Simulation summary

## (100) IrIn2 surface (space group I4/mcm, No. 140), 12.8 Å slab
LDA results
work function Φ: 4.15 eV

## CaYAuGe (space group F-43m), (110) surface, 7.5 Å film
LDA results
work function Φ: 3.23 eV

## Ti6CrGa5 (space group Immm), (001) surface, 6.0 Å film
r2SCAN results
remark: doubtful
work function Φ: 4.14 eV

## FePd2O6, Ni on the Pd site in a sheet, 1-in-8 replacement
r2SCAN results
remark: doubtful: the cells may be in different spin or electronic states, so their differences needn't come from the stated change
work function Φ: 7.17 eV

## Nb3In (space group P4/mmm), (110) surface, 7.2 Å film
r2SCAN+SOC results
work function Φ: 4.60 eV

## (11-20) Zr4GeC2S surface (space group P-6m2, No. 187), 8.4 Å slab
PBEsol results
work function Φ: 3.25 eV

## (11-20) Co2Pd3Ni2 surface (space group R3m, No. 160), 6.5 Å slab
SOGGA results
work function Φ: 4.54 eV

## (100) Ti3CoSi2 surface (space group Pnnm, No. 58), 12.6 Å slab
PBEsol results
work function Φ: 4.20 eV

## (100) PtCu2Al surface (space group I-4m2, No. 119), 7.5 Å slab
v2-sregTM results
work function Φ: 4.70 eV

## (100) Pt3Ni surface (space group I4/mmm, No. 139), 5.7 Å slab
HSE06 results
remark: doubtful
work function Φ: 5.27 eV

## MoP, thin film exposing the (110) face, thickness t ≈ 8 Å
HSE12 results
work function Φ: 4.44 eV

## β-MoGe2 (space group I4/mmm), (100) surface, 4.9 Å film
HSE06 results
work function Φ: 4.80 eV

## (100) Hf2TiGe2 surface (space group P4/mbm, No. 127), 10.3 Å slab
PBEsol results
work function Φ: 3.88 eV

## (100) Pd4AuIn surface (space group C2/m, No. 12), 12.6 Å slab
PBEsol results
work function Φ: 4.66 eV

## BaZnSi (space group P63/mmc), (11-20) surface, 6.4 Å film
BEEF-vdW results
work function Φ: 3.40 eV

## (100) YNiGe2 surface (space group Cmcm, No. 63), 10.1 Å slab
r2SCAN+rVV10 results
work function Φ: 4.20 eV

## (001) Sr2Ag surface (space group Pnma, No. 62), 11.1 Å slab
vdW-DF3-opt1 results
work function Φ: 2.71 eV

## (0001) Ta5W2 surface (space group R-3m, No. 166), 13.0 Å slab
PBEsol results
work function Φ: 3.84 eV

## RuB2, thin film exposing the (110) face, approx. thickness 7 Å, Al instead of the outermost B
vdW-DF-C09 results
work function Φ: 3.72 eV

## (001) Ba2TaS2Se2 surface (space group I4/mmm, No. 139), 16.1 Å slab
r2SCAN results
work function Φ: 3.19 eV

## (100) LaPd7As2 surface (space group I4/mmm, No. 139), 8.3 Å slab
HSE06 results
work function Φ: 4.05 eV

## Ti6GaN, thin film exposing the (11-20) face, ≈12-Å-thick layer with the outermost Ti substituted by Hf, indices in the ordered crystal's lattice basis
HSE06 results
work function Φ: 3.57 eV

## (110) Nb2Ru3In surface (space group P4/mmm, No. 123), 4.5 Å slab
HSE06 results
work function Φ: 4.55 eV

## YOs2Si2 (space group I4/mmm), (100) surface, 6.2 Å film
r2SCAN+SOC results
work function Φ: 4.43 eV